Simulation summary

Within r2SCAN+rVV10, ordered K0.5Na0.5S (P6_3/mmc) is found to have a net magnetic moment μ of 0.0 μB per atom.

PbSnO4 (Cmmm) was studied in hybrid DFT (HSE06), where its atomic volume equals 13 Å3/atom.